DFT results

formula	symmetry	system	functional	remark	E_surf [J m⁻²]
InTe	C2/m	(110) facet, 16.6 Å film	PBE	doubtful: it includes the strain energy of another functional's geometry	0.1
rock-salt ScN	Fm-3m	(110) surface, 11.2 Å film	PBE	-	2.7